Computed values

r²SCAN with HSE06 band edges predicts that Cr incorporated on the Nb sublattice (CrNb) in Nb₂Pd₃Se₈ in Pbam has a unpaired electrons (charge 0) of 1 and a unpaired electrons (charge -1) of 2.

r²SCAN with HSE06 band edges predicts that O vacancy in TbBi2O4Br in P4/mmm (remark: further charges may be stable) has a unpaired electrons (charge +2) of 0.00 and a unpaired electrons (charge +1) of 1.

DFT-r2SCAN gives the Sr₂InAl₃ (010) surface in Cm (terminated by Sr₂InAl₃ over Sr₂InAl₃) a tensile surface stress averaged over directions of 0.7 N/m.

DFT-HSE06 predicts that Rh incorporated on the Zr sublattice (RhZr) in t-ZrO₂ (remark: further charges may be stable) has an emission width at 300 K (electron capture at charge 0) of 0.66 eV.

DFT-r2SCAN predicts that the BaPdF₄ (112) surface in I4/mcm (terminated by F over 2 F) has a surface energy of 0.57 J/m².

DFT-HSE06 gives Ga vacancy in Ag2Ga2TeS3 in C2 (remark: further charges may be stable) a transition level above valence band (+1/-1) of 0.75 eV, a transition level below conduction band (+1/-1) of 1.17 eV, a transition level above valence band (-1/-2) of 1.35 eV, a transition level below conduction band (-1/-2) of 0.56 eV, a transition level above valence band (-2/-3) of 1.50 eV and a transition level below conduction band (-2/-3) of 0.42 eV.

r²SCAN+rVV10 with HSE06 band edges gives Sn incorporated on the Sb sublattice (SnSb) in stibioclaudetite (SbAsO₃) (at the chemical potential limit most favorable to the defect) a formation energy with Fermi level in mid gap of 1.37 eV.

DFT-r2SCAN predicts that the AgZn₂InS₄ (001) surface in I4̄2m (terminated by a half-occupied layer of Zn over 2 S, from the bulk band edges) has an ionization energy of 5.68 eV.

r²SCAN+rVV10 predicts that the TlCuSe (001) surface in P4/nmm (terminated by Tl over Se) has an outer atoms move out from slab middle (Tl) of -0.01 Å.

r²SCAN with HSE06 band edges gives vanadium incorporated on the Sn sublattice in CaSnO₃ in Pnma (at the chemical potential limit most favorable to the defect) a formation energy with Fermi level at valence band top (charge +2) of -1.84 eV, a formation energy with Fermi level at valence band top (charge +1) of -2.15 eV, a formation energy with Fermi level at valence band top (charge 0) of 0.62 eV and a formation energy with Fermi level at valence band top (charge -1) of 4.26 eV.

r²SCAN with HSE06 band edges predicts that a H interstitial defect (Hᵢ) in P₂Te₂O₉ in Cc (at the chemical potential limit most favorable to the defect) has a formation energy with Fermi level in mid gap of 0.66 eV.

DFT-r2SCAN predicts that the Rb₄Au₇Sn₂ (011̄2) surface in R3̄m (terminated by Au over 2 Rb) has a surface energy of 0.38 J/m².